Simulation summary

1. Sr-Mg-Cu compound SrMg3Cu [P21/m, monoclinic]: N12 density of states within about 0.4 eV of the Fermi energy 0.546 states/eV per atom